Calculated properties

According to r2SCAN with HSE06 band edges, boron on the scandium site in C-type Sc₂O₃ (on the 24d site with 6 O neighbours at a mean 2.12 Å) (remark: the carriers may be the host's own; a charge may not be stable; a further charge may be stable) has an upper limit of the stable charge-state range of 4 e.

At the HSE06 hybrid DFT level, substitutional CN on the Se site in a freestanding 2H-MoSe₂ monolayer shows a largest stable q (signed) of 1 e and a q_min (stable charge states) of -1 e.

According to r2SCAN with HSE06 band edges, magnesium at an interstitial site in zinc-blende BP (remark: a lower state may be missing; a further charge may be stable) has an upper limit of the stable charge-state range of 2 e and a q_min (lowest stable charge state) of 0.00 e.

At the DD-RSH-CAM level, barium on the gallium site in zinc indium gallium oxide ZnInGaO₄ (R3m) (remark: a lower state may be missing; the carriers may be the host's own; a charge may not be stable; a further charge may be stable; this method missed its lab check) shows an upper limit of the stable charge-state range of 1 e.

At the DD-RSH-CAM level, molybdenum at an interstitial site in cubic SrTiO₃ (remark: a lower state may be missing; a further charge may be stable; this method missed its lab check) shows an upper limit of the stable charge-state range of 6 e and a q_min (lowest stable charge state) of 0.00 e.

At the HSE06 hybrid DFT level, potassium at an interstitial site in polar orthorhombic ZrO₂ (remark: a lower state may be missing; the carriers may be the host's own; a further charge may be stable; this method missed its lab check) shows an upper limit of the stable charge-state range of 1 e and a q_min (lowest stable charge state) of 0.00 e.

According to HSE06 hybrid DFT, arsenic on the titanium site in tetragonal PbTiO₃ (P4mm) (remark: this method missed its lab check) has an upper limit of the stable charge-state range of 1 e and a q_min (lowest stable charge state) of -1 e.

At the HSE06 hybrid DFT level, sodium at an interstitial site in bixbyite In₂O₃ (Ia3̄) (remark: a lower state may be missing; this method missed its lab check) shows an upper limit of the stable charge-state range of 1 e and a q_min (lowest stable charge state) of 0.00 e.

At the HSE06 hybrid DFT level, zirconium on the aluminum site in Al₇BN₈ (Cm) (an ordered alloy, on the 4b site with 4 N neighbours at a mean 1.90 Å) (remark: a further charge may be stable; this method missed its lab check) shows an upper limit of the stable charge-state range of 1 e.

According to HSE06 hybrid DFT, silicon at an interstitial site in As₂Se₃ (C2/m) (remark: a further charge may be stable; a charge may not be stable; a lower state may be missing; this method missed its lab check) has an upper limit of the stable charge-state range of 4 e.

According to r2SCAN+rVV10 with HSE06 band edges, carbon at an interstitial site in ordered In₀.₇₅Al₀.₂₅As (P4̄3m) (an ordered alloy) (remark: a charge may not be stable; a lower state may be missing) has an upper limit of the stable charge-state range of 2 e.

According to HSE06 hybrid DFT, potassium on the tin site in tetragonal rutile SnO₂ has an upper limit of the stable charge-state range of 1 e and a q_min (lowest stable charge state) of -3 e.